According to r²SCAN, Y2Ta2C3 (space group C2/m) has a D(E) averaged from about 0.2 eV below to about 0.2 eV above E_F of 0.408 states/eV per atom.
At the WC level, the (0001) surface of SnNi2Se3 (space group P-3m1) (10.1 Å film) shows a D(E) averaged from about 0.2 eV below to about 0.2 eV above E_F of 0.655 states/eV per atom.
At the HSE06 level, the C1 Rh1 Ti2 (11-20) surface (space group R-3m, rhombohedral) (4.4 Å film) shows a D(E) averaged from about 0.2 eV below to about 0.2 eV above E_F of 0.689 states/eV per atom.
At the MS1 level, a (110)-cut slab of Mg1 Pd2 Zr1 (about 9 Å thick) (remark: doubtful) shows a D(E) averaged from about 0.2 eV below to about 0.2 eV above E_F of 0.652 states/eV per atom.
At the HSE12s level, the (110) surface of Mg4La5Al (space group P4/mmm) (10.9 Å film) shows a D(E) averaged from about 0.2 eV below to about 0.2 eV above E_F of 0.816 states/eV per atom.
According to r²SCAN, the Cu1 Pt1 (110) surface (space group Pmc2_1, orthorhombic) (11.4 Å film) has a D(E) averaged from about 0.2 eV below to about 0.2 eV above E_F of 0.723 states/eV per atom.
According to vdW-DF-cx, a 2D slab of Se8 Sn1 V2 Zr1 (space group C2, monoclinic) (2 layers) has a D(E) averaged from about 0.2 eV below to about 0.2 eV above E_F of 0.377 states/eV per atom, an electron spin polarization in an energy window around E_F of 71.97 % and a largest atomic spin magnetic moment of 1.158 μ_B.
According to r2SCAN+rVV10, the Ni1 Rh1 Si4 (11-20) surface (space group R-3m, rhombohedral) (5.8 Å film) has a D(E) averaged from about 0.2 eV below to about 0.2 eV above E_F of 0.489 states/eV per atom.
At the optPBE-vdW level, a (100) film of BaCuGe3 (about 9 Å thick (on the ordered crystal's own axes), with Au for the outermost Cu) (remark: doubtful) shows a D(E) averaged from about 0.2 eV below to about 0.2 eV above E_F of 0.296 states/eV per atom.
According to PBEsol, the (10-10) surface of Zr2Pd4ZnAl (space group P-3m1) (11.1 Å film) has a D(E) averaged from about 0.2 eV below to about 0.2 eV above E_F of 0.576 states/eV per atom.
At the r²SCAN level, the Se2 Sn1 Ta1 (11-20) surface (space group P-6m2, hexagonal) (6.8 Å film) shows a D(E) averaged from about 0.2 eV below to about 0.2 eV above E_F of 0.348 states/eV per atom.
At the r²SCAN level, the Ir6 Nb1 Ti5 (001) surface (space group Immm, orthorhombic) (12.2 Å film) shows a D(E) averaged from about 0.2 eV below to about 0.2 eV above E_F of 0.849 states/eV per atom.
According to HSE06, the Al4 Ge1 Pt1 (101) surface (space group P4/mmm, tetragonal) (3.4 Å film) has a D(E) averaged from about 0.2 eV below to about 0.2 eV above E_F of 0.227 states/eV per atom.
According to r²SCAN, the Au1 Cu1 In1 Y1 (110) surface (space group F-43m, cubic) (9.5 Å film) has a D(E) averaged from about 0.2 eV below to about 0.2 eV above E_F of 0.554 states/eV per atom.
According to optB88-vdW, the (010) surface of Ba3Au4Cu2 (space group C2/m) (6.9 Å film) has a D(E) averaged from about 0.2 eV below to about 0.2 eV above E_F of 0.352 states/eV per atom.
At the optB88-vdW level, Ir2 Ta1 Zr1 (space group P4/mmm, tetragonal) shows a D(E) averaged from about 0.2 eV below to about 0.2 eV above E_F of 0.805 states/eV per atom and an average electron speed at the Fermi level of 3.928 10⁵ m/s.
At the r²SCAN level, the Al1 Cu1 Ge1 (110) surface (space group F-43m, cubic) (4.1 Å film) shows a D(E) averaged from about 0.2 eV below to about 0.2 eV above E_F of 0.251 states/eV per atom.
According to PBEsol, the In3 Mg1 Sn2 (010) surface (space group Cmmm, orthorhombic) (21.4 Å film) (remark: doubtful) has a D(E) averaged from about 0.2 eV below to about 0.2 eV above E_F of 0.423 states/eV per atom.
At the HSE06 level, the Co1 Fe5 (11-20) surface (space group P-3m1, trigonal) (4.0 Å film) shows a D(E) averaged from about 0.2 eV below to about 0.2 eV above E_F of 0.452 states/eV per atom, an electron spin polarization in an energy window around E_F of -56.44 % and a largest atomic spin magnetic moment of 3.131 μ_B.
According to HISS, the Au5 Ta1 (100) surface (space group C2/m, monoclinic) (6.0 Å film) has a D(E) averaged from about 0.2 eV below to about 0.2 eV above E_F of 0.311 states/eV per atom.
According to HSE06, Al5 Co3 Ni2 (space group P4/mmm, tetragonal) has a D(E) averaged from about 0.2 eV below to about 0.2 eV above E_F of 0.175 states/eV per atom.
At the r²SCAN level, the La2 Mg3 Pd2 (100) surface (space group C2/m, monoclinic) (4.8 Å film) shows a D(E) averaged from about 0.2 eV below to about 0.2 eV above E_F of 0.922 states/eV per atom.
At the PBEsol level, a (100)-cut slab of Ag1 Au1 Sc1 (about 9 Å thick, with Cu for the outermost Ag) shows a D(E) averaged from about 0.2 eV below to about 0.2 eV above E_F of 0.581 states/eV per atom.
According to HSEsol, the Bi1 C1 Y3 (10-10) surface (space group P6_3/mmc, hexagonal) (11.7 Å film) has a D(E) averaged from about 0.2 eV below to about 0.2 eV above E_F of 0.672 states/eV per atom.